DFT results

Within DFT (r2SCAN), Ba1 Rh2 Si2 (space group I4/mmm, No. 139) is found to have a real part of the dielectric function at 633 nm of -1.5 and an imaginary permittivity ε″ at 633 nm of 13.

Within DFT (r2SCAN), strontium bismuth tantalum oxide (space group Aea2, No. 41) is found to have an average Bader charge of Sr of 1.64 e, an average Bader charge of Bi of 1.97 e, an average Bader charge of Ta of 3.03 e and an average Bader charge of O of -1.29 e.

Al1 Ga1 Ti1 Zn1 (space group Pmmm, No. 47) was studied in DFT (r2SCAN), where its principal EFG component Vzz at the Ti site equals -0.60 ×10²¹ V/m², its (Vxx − Vyy)/Vzz at the Ti site equals 0.11, its magnitude of the Ti quadrupole coupling constant equals 3.59 MHz, its highest-frequency Ti NQR line equals 0.768 MHz, its principal EFG component Vzz at the Zn site equals 4.33 ×10²¹ V/m² and its (Vxx − Vyy)/Vzz at the Zn site equals 0.50.

K1 Na1 Se3 (space group Cmc21, No. 36) was studied in r²SCAN+rVV10, where its effective mass of holes in the a direction equals 1.1 m₀, its c-axis hole effective mass equals 1.2 m₀ and its hole effective mass along [010] equals 14 m₀.

Cu2 Ge1 Pd1 Se4 (space group I-42m, No. 121) was studied in DFT (r2SCAN), where its principal EFG component Vzz at the Cu site equals -0.86 ×10²¹ V/m², its (Vxx − Vyy)/Vzz at the Cu site equals 0.00, its magnitude of the Cu quadrupole coupling constant equals 4.55 MHz, its highest-frequency Cu NQR line equals 2.27 MHz, its principal EFG component Vzz at the Ge site equals -0.94 ×10²¹ V/m² and its (Vxx − Vyy)/Vzz at the Ge site equals 0.00.

Within r²SCAN + spin-orbit coupling, Cs1 I2 (space group C2/m, No. 12) is found to have a r²SCAN bandgap including SOC of 1.58 eV.

Cu1 Rh1 Zn6 (space group Pmm2, No. 25) was studied in DFT (r2SCAN), where its C44 equals 34.0 GPa, its C55 equals 58.4 GPa and its C66 equals 40.4 GPa.

Within DFT (r2SCAN), B6 Bi4 O15 (space group C2/c, No. 15) is found to have a formation energy per atom of -2.12 eV per atom.

Within DFT (r2SCAN), Ca2 Ge4 Pt3 Ta1 (space group P-4m2, No. 115) is found to have a volume-normalized absorption cross section of a small nanosphere in water (400–700 nm) of 20 μm²/μm³ and a volume-normalized absorption cross section of a small nanosphere in water (700–1350 nm) of 6.0 μm²/μm³.

Ti2ON2 (space group P1) was studied in DFT (r2SCAN), where its hole mass mh at 4 degrees from [110] equals 0.74 m₀, its hole mass mh at 20 degrees from [011] equals 2.7 m₀ and its hole mass mh at 18 degrees from [1−11] equals 11 m₀.

Ba2 Bi1 Nd1 O6 (space group C2/m, No. 12) was studied in hybrid DFT (HSE06) (remark: 4f levels left out), where its calculated smallest direct band-gap energy Eg,dir equals 3.65 eV, its calculated electronic band gap Eg with SOC included equals 3.53 eV and its calculated smallest direct gap including spin–orbit coupling (SOC) equals 3.67 eV.

Within DFT (r2SCAN), Ga2 La1 Zr2 (space group I4/mmm, No. 139) is found to have an average interband ε₂ between 800 and 2500 nm of 24.